Computed values

tetragonal AgInSe$_2$, (110) facet, film 10.7 angstroms in thickness
functional: PBE
ionization potential (IP): 5.64 eV

GaAl4As5 (I-4), (100) surface, 13.5 Å film
functional: PBEsol
ionization potential (IP): 4.95 eV

Sn$_3$Se$_2$S$_4$ (#2), isolated sheet, layer number N = 1
functional: HSE06@PBE
ionization potential (IP): 6.96 eV

Ta2O5 (Cmmm), (010) surface, 6.6 Å film
functional: PBEsol
ionization potential (IP): 5.67 eV

rock-salt LiI, (001) facet, film 5.9 angstroms in thickness
functional: RPBE
ionization potential (IP): 5.95 eV
observed: LiI (Fm-3m): ionisation energy = 7.3 eV (photoemission threshold)

1T-HfSe$_2$ (#164), isolated sheet, layer number N = 1
functional: PBE
ionization potential (IP): 5.51 eV

In$_3$NAs$_2$ (#156), (11-20) facet, film 4.0 angstroms in thickness
functional: r²SCAN+D3(BJ)
ionization potential (IP): 5.50 eV

Sc$_2$CSe (#160), (11-20) facet, film 9.5 angstroms in thickness
functional: r2SCAN
ionization potential (IP): 3.82 eV